compound & symmetry & method & result \\
\hline
Zr4Pd3Pt & Pm & r²SCAN & 4d orbital population per Zr atom (occupied states) 2.9; centre of gravity of the occupied Zr 4d states with respect to the Fermi energy -2.44 eV; 4d orbital population per Pd atom (occupied states) 9.1; centre of gravity of the occupied Pd 4d states with respect to the Fermi energy -4.01 eV; 5d orbital population per Pt atom (occupied states) 8.8; centre of gravity of the occupied Pt 5d states with respect to the Fermi energy -4.28 eV \\
Au1 Ba1 N1 Sr1 & Cmcm, #63 & r²SCAN+rVV10 & C44 13.1 GPa; C55 25.5 GPa; C66 20.0 GPa \\
Ga4 Pu1 & Imma, #74 & r²SCAN & largest sphere-integrated spin magnetic moment 5.00 μB \\
Pd1 Se3 Sn1 & C2/m, #12 & HSE06 & theoretical minimum vertical gap between the valence and conduction bands 1.74 eV; theoretical fundamental gap including spin–orbit effects 1.42 eV; theoretical lowest direct bandgap including spin-orbit interaction 1.71 eV \\
In4 Pt1 Sc5 & P4/mmm, #123 & r²SCAN & volume dependence of the magnetic moment, ∂ln m/∂ln V 0.17; bulk modulus B 78.3 GPa \\
Cu6 Pt1 Rh1 & P4/mmm, #123 & r²SCAN & 4d orbital population per Rh atom (occupied states) 8.6; centre of gravity of the occupied Rh 4d states with respect to the Fermi energy -2.13 eV; 5d orbital population per Pt atom (occupied states) 9.3; centre of gravity of the occupied Pt 5d states with respect to the Fermi energy -3.20 eV; 3d orbital population per Cu atom (occupied states) 9.8; centre of gravity of the occupied Cu 3d states with respect to the Fermi energy -2.56 eV \\
La1 Se2 Tl1 & P6_3/mmc, #194 & r²SCAN+rVV10 & 6s orbital population per Tl atom (occupied states) 1.9; centroid of the occupied Tl 6s PDOS (E_VBM = 0) -4.44 eV; 6p orbital population per Tl atom (occupied states) 0.9; 5d orbital population per La atom (occupied states) 1.8; 4f orbital population per La atom (occupied states) 0.2; centroid of the occupied La 4f PDOS (E_VBM = 0) -1.37 eV \\
Fe1 Pu1 Rb1 S3 & P2_1/m, #11 & HSE06 & theoretical minimum vertical gap between the valence and conduction bands 1.80 eV \\